With rev-vdW-DF2, we obtain for Si(CH3)2(ads) on Ir(111) (remark: this method missed its lab check) a formation energy referenced to gas-phase CH4, SiH4 and H2 of -1.47 eV.

Calculations on interstitial O in amorphous In-Ga-O with an In/Ga atomic ratio of 1/2 (site that forms a peroxide in charge state 0, with O–Ga bond lengths of 1.91 and 1.94 Å for one O and 1.99 and 2.03 Å for the other, E_F at the CBM, referenced to ½O2) with DD-PBE0 (remark: a learned potential made the glass; not checked against measurements, and a related check on crystals missed; a single hole may be bound too weakly; one site in one model) yield a formation energy in charge state -1 of 0.10 eV.

With rev-vdW-DF2, we obtain for atomic C adsorbate on the RuAl(100) surface with Al termination (remark: this method missed its lab check) a formation energy with CH4(g) and H2(g) as reference states of 2.53 eV.

With HSE06 (relaxed in HSE06), we obtain for a substitutional fluorine impurity (F_O) in an amorphous oxide of Ga and Zn in the atomic ratio 1:2 (O site, originally CN = 3 with r(O–Ga) = 1.86, 1.87 Å and r(O–Zn) = 2.00 Å, E_C − E_F = 0, w.r.t. ½F2 and ½O2) (remark: a learned potential made the glass; not checked against measurements; one site in one model) a formation energy in charge state +1 of -0.15 eV.

With HSE06, we obtain for H_i point defect near the interface of a-Al2O3 on a-SiO2 (distance to interface 2 = 4.9 Å, in a-Al2O3, CN(O) = 1 at q = +1, CN(Al) = 2 at q = -1, E_F - E_VBM(a-Al2O3) = 0, μ referenced to H2 molecules) (remark: one site in one model; the H stays a proton, with its electrons on the stack's own atoms; not checked against measurements) a defect formation energy in charge state 0 of 2.13 eV.

With HISS, we obtain for a substitutional nitrogen impurity (N_O) in an amorphous oxide of In and Zn in the atomic ratio 1:5 (fourfold oxygen site, Zn–O bonds of 1.94, 1.94, 2.03 and 2.14 Å before substitution, ε_F at the CBM, ½N2 and ½O2 as references) (remark: a learned potential made the glass; not checked against measurements, and a related check on crystals missed; a single hole may be bound too weakly; one site in one model) a formation energy in charge state 0 of 5.30 eV.

With RPBE//rev-vdW-DF2, we obtain for adsorbed CCHCHCHC on Si-terminated Mo3Si(110) (remark: the same calculation in rev-vdW-DF2 missed its lab check) a formation energy with CH4(g) and H2(g) as reference states of 7.51 eV.

With r2SCAN, we obtain for N on O's site in amorphous In-Ga-Zn oxide (In:Ga:Zn = 2:2:1) (at an O site originally bonded to Ga at 1.83 Å, Ga at 1.99 Å, In at 2.14 Å, Fermi level at the conduction band minimum, against ½N2 and ½O2) (remark: a learned potential made the glass; not checked against measurements, and a related check on crystals missed; a single hole may be bound too weakly; one site in one model) a formation energy in charge state 0 of 4.46 eV.

Calculations on CH3N(CH2)CH3 adsorbed on Rh(111) with r2SCAN+rVV10//rev-vdW-DF2 (remark: the same calculation in rev-vdW-DF2 missed its lab check; the slab's lower magnetic state isn't used) yield a formation energy referenced to gas-phase CH4, NH3 and H2 of 1.77 eV.

Calculations on a single O2 molecule in an interstitial position in low-density (4.75 g/cm³) amorphous InGaZnO4 (at a void-edge site hosting molecular O2 (S = 1) at q = 0, neither O coordinated to a metal, E_F = E_C, O2 gas reference) with HSE06 (relaxed in HSE06) (remark: a learned potential made the glass; not checked against measurements, and a related check on crystals missed; without dispersion; one site in one model) yield a formation energy in charge state -1 of -0.70 eV.

With DD-PBE0, we obtain for a substitutional chlorine impurity (Cl_O) in an amorphous oxide of In and Ga in the atomic ratio 2:1 (mean over sites, Fermi level at the conduction band minimum, against ½Cl2 and ½O2) (remark: a learned potential made the glass; not checked against measurements; some sites trap no further electrons) a formation energy in charge state +1 of 2.27 eV.

Calculations on SiH3SiH on the Si/Ti-terminated C54 TiSi2(131) surface (a < b < c setting) with r2SCAN+rVV10//rev-vdW-DF2 (remark: the same calculation in rev-vdW-DF2 missed its lab check; an adsorbate has partly split) yield a formation energy with SiH4(g) and H2(g) as reference states of -1.89 eV.